Computed values

[r²SCAN+rVV10] C₂₆H₃₄O₈ [P1, #1]: distance to the next valence band = 0.55 eV